Simulation summary

Calculations on a sheet of Sn2S3Se [Pm] (2 layers) with PBE+D3(BJ) yield a calculated minimum direct energy gap of 0.993 eV.